{"compound": "aqueous [Ge(C2H5O2)(OH)3]", "system": "tetrahedral, singlet, ligand bound by 1 alcohol O, protonated at alcohol O; ligand, in any protonation state: ethylene glycol", "method": "B3LYP-D4/C-PCM with no outer waters", "max. harmonic vib. freq. [cm^-1]": 3795}